Simulation summary

Q: What does r²SCAN give for Co2GdBaO5 [P4/mmm]?
A: The theoretical bandgap is 0.00 eV.

Q: What does HSE06 give for the (10-10) surface of Bi3ScO6 [R-3] (ending in Bi over Bi, O (out of 3 O), O, 2 O (out of 3 O) and BiO, from the bulk band edges)?
A: The electron affinity χ is 1.86 eV.

Q: What does r²SCAN give for the (100) surface of Y2MnCoSi2C [Cm] (ending in half a plane of Y over Si)?
A: The work function φ is 3.49 eV.

Q: What does HSE06 give for the N–Al complex (N_O–Al_Hf) in monoclinic HfO2?
A: The metastable (-1/-2) thermodynamic transition level above the valence band edge is 2.32 eV and the metastable (-1/-2) thermodynamic transition level below the conduction band edge is 3.37 eV.

Task: estimate the r²SCAN result for the (010) surface of LaIrIn4 [Cmcm] (ending in In over La).
Answer: work function φ 4.03 eV

Task: estimate the HSE06 result for the (101) surface of Ca2NiN2 [I4/mmm] (ending in Ca over N, from the bulk band edges).
Answer: electron affinity χ 0.57 eV

Task: estimate the r2SCAN+U result for a random solid solution of NiCu0.25Mn0.75F6 [R-3].
Answer: E_form -2.27 eV per atom

Q: What does HSE06 give for InZn3CuS5 (02-1) [P1] (terminated by CuZn3InS4 over S, from the bulk band edges)?
A: The electron affinity χ is 3.98 eV.

Q: What does RPA+ on HSE06's orbitals give for a neutral missing O atom in CaO (q=0) (remark: this method missed its lab check)?
A: The E_form vs. ½ O2(g) is 7.29 eV.

Task: estimate the r2SCAN+rVV10 result for Sn4Se3S2 (31-2) [C2/m] (terminated by S over Sn4Se3).
Answer: outward shift δz of outer S atoms with respect to mid-slab 0.06 Å

Task: estimate the r2SCAN+rVV10 with HSE06 band edges result for an Al atom occupying a Si lattice site in SiSe2 [I4/mcm] (at the chemical potential limit most favorable to the defect).
Answer: defect formation energy of the +1 charge state for E_F at the valence band edge 1.36 eV, defect formation energy of the 0 charge state for E_F at the valence band edge 0.76 eV and defect formation energy of the -1 charge state for E_F at the valence band edge 1.51 eV

Q: What does r²SCAN give for SnLa2O2S3 (001) [Pnma] (terminated by half a plane of La4S6 over Sn)?
A: The isotropic surface stress f (tensile positive) is 0.0 N/m.